DFT results

r2SCAN+SOC predicts that Ga substituting for Sn in SnSi5C6 (space group Pmm2) (1 in 6) has a theoretical largest eigenvalue gap in the neighborhood of the Fermi level of 1.102 eV and a theoretical E_gap (HOMO-LUMO) of 0.000 eV. HSE06 gives a phosphorus-on-oxygen substitution (PO) (next to 6 Ba) in Ba3NiO4 (space group R-3c) (1 of 16 replaced) a theoretical largest eigenvalue gap in the neighborhood of the Fermi level of 1.232 eV, a theoretical E_gap (HOMO-LUMO) of 0.818 eV, a total spin magnetic moment of the cell of 7 μB and a maximum spin magnetic moment on a single atom of 1.566 μB. PBEsol predicts that neutral antisite indium on the gallium sublattice (InGa) (site 1 of 3) in ScIn2Ga3N6 (space group Cm) (36-atom supercell) has a theoretical largest eigenvalue gap in the neighborhood of the Fermi level of 1.048 eV and a theoretical E_gap (HOMO-LUMO) of 1.048 eV. PBEsol predicts that Bi substituting for Mn in Cs2MnCl4 (space group C2/m) (1 in 4) has a theoretical largest eigenvalue gap in the neighborhood of the Fermi level of 0.909 eV and a theoretical E_gap (HOMO-LUMO) of 0.000 eV.